First-principles data

Calculations on monoclinic Na₂PdZnO₄ (No. 10) with MACE-MPA-0 (machine-learned potential) yield an energy of formation of -1.3 eV/atom.
With r²SCAN, we obtain for LaScPd5PtSi (Cm) a theoretical band gap of 0.0 eV.